DFT results

crystal, symmetry, method, result
NaAgPdF6, P-31c, r²SCAN shifted to the HSE06 gap, computed offset of the absorption onset above the band gap 0.08 eV; energy at which direct absorption first reaches 10 per micrometre 2.41 eV; α_direct at λ = 589 nm 0.00 per μm; ideal solar cell efficiency for a 0.5 μm thick absorber with direct absorption only 15.7 %
Mg3TiPt12, P4/mmm, r2SCAN meta-GGA, ΔEf -0.72 eV/atom
PtCu6Ag, P4/mmm, r2SCAN meta-GGA, bulk elastic modulus 164 GPa
Sc12Ni5Sn, Immm, r2SCAN meta-GGA, N(EF) 0.89 per eV per atom
Ta3Ru4Al, P4/mmm, r2SCAN meta-GGA, elastic constant C11 436 GPa; elastic constant C12 150 GPa; elastic constant C13 184 GPa; elastic constant C33 364 GPa; elastic constant C44 102 GPa; elastic constant C66 109 GPa
Y3Fe4Si4, I-43m, r²SCAN + spin-orbit coupling, Y orbital moment for magnetization along the a axis -0.002 Bohr magnetons; Fe orbital moment for magnetization along the a axis 0.064 Bohr magnetons
Ca2Cu3O5, Immm, r2SCAN meta-GGA, CBM effective mass 2.40 m₀
Heusler ScCu2Al, -, r2SCAN meta-GGA, Bader partial charge averaged over Sc sites 1.50 e; Bader partial charge averaged over Cu sites -1.15 e; Bader partial charge averaged over Al sites 0.81 e